DFT results

| Compound | Symmetry | Case | Functional | Remark | Result |
|---|---|---|---|---|---|
| SrBiFeZrO6 | R3 | - | PET-OMat-S (machine-learned potential) | not the ground state; without LO-TO splitting | ω_max(Γ) 717 cm^-1 |
| TiNb2Pb3O9 | P-3m1 | - | HSE | - | volume per atom 13 Å3/atom |
| Pt4Zr2HfSb4 | I-42m | - | WC | - | computed VBM–CBM gap 0.8 eV |
| Nb2Rb3S11 | C2/c | - | GGA-PBEsol | - | bulk modulus B_0 12 GPa |
| Cd8SeTe7 | Pmm2 | - | r²SCAN | - | density 5.644 g/cc; average nearest-neighbor distance ⟨d_NN⟩ 2.794 Å; unit-cell parameter a 4.604 Å; cell parameter along the b axis 9.210 Å; average distance from the Cd site to its 4 nearest neighbors 2.818 Å |
| Pb2NiCoZr2 | P-4m2 | - | WC | - | magnetic moment per atom 0.1 μB per atom |
| Ca3HfTiO7 | I4mm | at 12 GPa | GW (G0W0 from r2SCAN) | - | computed E_g^dir 4.262 eV |
| ordered Pb2MgSe2.5Te0.5 | P-3m1 | - | GGA-PBEsol | doubtful: the gap is so narrow that the bands may be inverted | conduction-band effective mass 0.21 m_0 |
| AlTaHf5C3 | P3m1 | - | r2SCAN-L | doubtful: it includes the strain energy of another functional's geometry | formation energy per atom -0.6 eV per atom |
| H2MnO2 | C2/m | -2% (001) biaxial strain | rev-vdW-DF2 | - | maximum distance from H to its first-shell neighbors 0.980 Å; perpendicular strain ε_⊥ along the (001) normal 1.535 % |
| Ga3Rh4Ge | R3 | keeping the Co4Ga3Ge lattice | HSE | - | computed VBM–CBM gap 0.0 eV |
| CuAuPd6 | P4/mmm | +2.4% uniaxial deformation along [001] | HSE | - | volume per atom 15 Å3/atom |